* polar orthorhombic hafnium(IV) oxide [No. 29], N atom occupying an O lattice site, charge-state-specific ground-state geometry: DD-r2SCAN (remark: the supercell may bias an open shell's anisotropy; not checked against measurements) slope of the defect formation energy versus biaxial strain in the (001) plane (tensile positive) for charge state 0 -25 meV/%, slope of defect formation energy vs. axial tensile strain, uniaxial stress in the [100] direction, q = 0 -4 meV/%
* β-gallium sesquioxide, missing Ga atom next to H in an interstitial position, charge-state-specific ground-state geometry: r2SCAN meta-GGA (remark: the supercell may bias an open shell's anisotropy; not checked against measurements) gradient of formation energy against tensile biaxial strain, (001) plane, charge -1, p-type limit (E$_F$ at VBM) 145 meV/%, dE^f/dε under [100] uniaxial tension, charge state -1, E$_F$ = E$_V$ -2 meV/%
* β-trisilicon tetranitride, Y atom occupying a Si lattice site, charge-state-specific ground-state geometry: DD-r2SCAN (remark: the supercell may bias an open shell's anisotropy; not checked against measurements) slope of the defect formation energy versus biaxial strain in the (001) plane (tensile positive) for charge state 0 -440 meV/%, strain derivative of the defect formation energy for uniaxial stress along [100] (tensile strain positive), charge state 0, minimum over defect orientations -215 meV/%, strain derivative of the defect formation energy for uniaxial stress along [100] (tensile strain positive), charge state 0, maximum over defect orientations -61 meV/%
* alpha-aluminum(III) oxide [No. 167], Ni in an interstitial position, charge-state-specific ground-state geometry: DD-r2SCAN (remark: the supercell may bias an open shell's anisotropy; not checked against measurements) gradient of formation energy against tensile biaxial strain, (001) plane, charge +1, p-type limit (E$_F$ at VBM) -95 meV/%, strain derivative of the defect formation energy for uniaxial stress along [100] (tensile strain positive), charge state +1, E$_F$ at the VBM, minimum over defect orientations -58 meV/%, max. dE_f/dε over orientations (uniaxial stress ∥ [100], tensile ε > 0, q = +1, E$_F$ = E$_{VBM}$) -19 meV/%
* low quartz (silicon(IV) oxide), F in an interstitial position, charge-state-specific ground-state geometry: r2SCAN meta-GGA (remark: the supercell may bias an open shell's anisotropy; not checked against measurements) slope of the defect formation energy versus biaxial strain in the (001) plane (tensile positive) for charge state 0 -106 meV/%, strain derivative of the defect formation energy for uniaxial stress along [100] (tensile strain positive), charge state 0, minimum over defect orientations -91 meV/%, strain derivative of the defect formation energy for uniaxial stress along [100] (tensile strain positive), charge state 0, maximum over defect orientations -18 meV/%
* monoclinic indium gallium zinc oxide (InGaZnO$_4$) [No. 10], N atom occupying an O lattice site next to a missing In atom, cation-ordered cell, minimum-energy defect configuration for every charge state: r2SCAN meta-GGA (remark: the supercell may bias an open shell's anisotropy; not checked against measurements) slope of the defect formation energy versus biaxial strain in the (001) plane (tensile positive) for charge state 0 92 meV/%, slope of defect formation energy vs. axial tensile strain, uniaxial stress in the [100] direction, q = 0 8 meV/%
* monoclinic hafnium zirconate (HfZrO$_4$) [No. 7], Al atom occupying a Zr lattice site next to a N atom occupying an O lattice site, ordered alloy, lowest-energy configuration for each charge state: HSE06 hybrid DFT (remark: the supercell may bias an open shell's anisotropy; not checked against measurements) gradient of formation energy against tensile biaxial strain, (001) plane, charge -1, p-type limit (E$_F$ at VBM) 37 meV/%, dE^f/dε under [100] uniaxial tension, charge state -1, E$_F$ = E$_V$ 2 meV/%
* c-diindium trioxide, Ir atom occupying an In lattice site, charge-state-specific ground-state geometry: DD-r2SCAN (remark: the supercell may bias an open shell's anisotropy; not checked against measurements) minimum dE_f/dε over defect orientations for biaxial tensile strain in the (001) plane, q = +1, E$_F$ at the VBM 49 meV/%, upper bound over defect orientations of the formation energy change per unit tensile biaxial strain in the (001) plane, charge +1, Fermi level at VBM 80 meV/%, strain derivative of the defect formation energy for uniaxial stress along [110] (tensile strain positive), charge state +1, E$_F$ at the VBM, minimum over defect orientations 16 meV/%, max. dE_f/dε over orientations (uniaxial stress ∥ [110], tensile ε > 0, q = +1, E$_F$ = E$_{VBM}$) 32 meV/%
* magnesium monoxide (MgO), Fe atom occupying a Mg lattice site, charge-state-specific ground-state geometry: DD-r2SCAN (remark: the supercell may bias an open shell's anisotropy; not checked against measurements) minimum dE_f/dε over defect orientations for biaxial tensile strain in the (001) plane, charge state 0 -57 meV/%, biaxial strain coefficient of the defect formation energy ((001) plane, tensile positive), highest value over all orientations, charge state 0 -22 meV/%, strain derivative of the defect formation energy for uniaxial stress along [110] (tensile strain positive), charge state 0, minimum over defect orientations -27 meV/%, strain derivative of the defect formation energy for uniaxial stress along [110] (tensile strain positive), charge state 0, maximum over defect orientations -10 meV/%
* baddeleyite (zirconium(IV) oxide), Ti atom occupying a Zr lattice site, charge-state-specific ground-state geometry: HSE06 hybrid DFT (remark: the supercell may bias an open shell's anisotropy; not checked against measurements) gradient of formation energy against tensile biaxial strain, (001) plane, charge -2, p-type limit (E$_F$ at VBM) -113 meV/%, dE^f/dε under [100] uniaxial tension, charge state -2, E$_F$ = E$_V$ -88 meV/%